Simulation summary

Y2PtAl3 (R-3m) was studied in MS2, where its density of states within about 0.2 eV of the Fermi energy equals 0.575 states/eV per atom. Ba2RhPd (R3m) was studied in r²SCAN, where its cell volume per atom equals 38 Å³/atom. Fr2NaGaCl6 (Fm-3m) was studied in r²SCAN, where its formation enthalpy equals -1.9 eV per atom. ZrAuAl2 (P4/mmm) was studied in GGA-PBEsol (remark: without LO-TO splitting), where its highest-frequency Γ mode without LO–TO splitting equals 324 cm⁻¹. Within LDA, NaGaIn2I6 (R-3) is found to have a cell volume per atom of 35 Å³/atom. Cd4SSe3 (P-4m2) was studied in PET-OMAD-S (machine-learned potential), where its modulus of rigidity (Hill average) equals 14.98 GPa, its modulus of elasticity (Hill average) equals 41.09 GPa, its elastic constant C11 equals 78.76 GPa, its elastic constant C12 equals 33.54 GPa, its elastic constant C13 equals 47.59 GPa and its elastic constant C33 equals 64.58 GPa. Within rVV10, Ca3AsBrCl2 (P4/mmm) is found to have a m_h* (harmonic average over directions) of 0.380 m0, a modulus of rigidity (Hill average) of 25.71 GPa, a modulus of elasticity (Hill average) of 63.40 GPa, an elastic constant C11 of 91.23 GPa and an elastic constant C12 of 11.63 GPa. Within r2SCAN+D3(BJ), InGaI6 (C2) is found to have a formation enthalpy of -0.8 eV per atom. ordered Ba5In0.5Ga0.5 (I4/mmm) was studied in HSE, where its cell volume per atom equals 57 Å³/atom. Within SevenNet-l3i5+D3(BJ) (machine-learned potential), ZnHgGe2O6 (R3) is found to have a formation enthalpy of -1.3 eV per atom. KRb3Cl4F4 (Amm2) was studied in GGA-PBEsol, where its formation enthalpy equals -1.9 eV per atom. Within r2SCAN+D3(BJ), ordered CdBr0.75Cl1.25 (Pm) (remark: doubtful) is found to have a m_h* (harmonic average over directions) of 1.266 m0. Within GGA-PBEsol, Ti2CuB2 (Cmmm) is found to have a ρ(300 K) of 17 μΩ·cm. Within MACE-MPA-0 (machine-learned potential), ZrRhPtPd (Pmmm) is found to have a cell volume per atom of 16 Å³/atom. Si3Al5 (Cmmm) (in the Ga3Al5 lattice) was studied in GGA-PBEsol, where its calculated bandgap equals 0.0 eV. Within HSE, CsNaLi4AsP (Pmm2) is found to have a cell volume per atom of 23 Å³/atom. Within GGA-PBEsol, RbCu3O2 (P-3m1) is found to have a m_h* (harmonic average over directions) of 0.811 m0, a modulus of rigidity (Hill average) of 8.44 GPa, a modulus of elasticity (Hill average) of 22.24 GPa, an elastic constant C11 of 49.28 GPa and an elastic constant C12 of 21.89 GPa. η-AuSn4 (Ccce) (+0.8% uniaxial strain along [001]) was studied in MACE-MPA-0 (machine-learned potential) (remark: without LO-TO splitting), where its highest-frequency Γ mode without LO–TO splitting equals 121 cm⁻¹. Within LDA, CdSiN2 (I-42d) (at 10 GPa) is found to have a cell volume per atom of 11 Å³/atom. EuAg3Ga (I4mm) was studied in PBEsol+SOC, where its density of states within about 0.2 eV of the Fermi energy equals 1.139 states/eV per atom, its maximum site-projected spin moment equals 6.504 μ_B and its largest single-atom μ_orb (magnitude) equals 0.387 μ_B. Within LDA, ordered In0.8Al0.2Sb (I-4m2) (remark: doubtful: the gap is so narrow that the bands may be crossed or inverted) is found to have a calculated smallest valence-to-conduction band gap at the same k-point of 0.026 eV. ordered Mg0.2Hg0.8S (R3m) was studied in GGA-PBEsol, where its formation enthalpy equals -0.4 eV per atom. Within r²SCAN, Al5N4P (Imm2) is found to have a density of states within about 0.4 eV of the Fermi energy of 0.038 states/eV per atom. Within LAK, BaAuInGe2 (I-4m2) is found to have a density of states within about 0.2 eV of the Fermi energy of 0.236 states/eV per atom.